Computed values

PBEsol+DMFT at 600 K gives MnTcO$_{3}$ (R$\bar{3}$, no. 148) (double counting: following, kelvin: 600) a relative spectral weight of the magnetic ions at the poorer edge of that gap of 63 %.